Calculated properties

According to HSE06, a Be_Ca-V_Ca pair in fluorite calcium fluoride (in the lowest-energy configuration along its migration path) (remark: not checked against measurements) has a lowest eigenvalue of the elastic dipole tensor in charge state -2, with the Fermi level at the VBM (positive for lattice expansion) of 6.9 eV, a middle of the three eigenvalues of the elastic dipole P, charge state q = -2, Fermi level pinned at the VBM, P > 0 for expansion of 8.7 eV and a largest elastic dipole eigenvalue at charge -2, Fermi energy at the valence-band maximum (positive if the lattice expands) of 13.0 eV.
At the PBE0-D3(BJ)//ωB97X-D3(BJ) level, the gas-phase dissociative electron attachment e⁻ + ScCl2(NMe2) → ScCl(NMe2)⁻ + Cl (remark: not checked against measurements) shows a 0 K thermochemical threshold energy of 4.53 eV.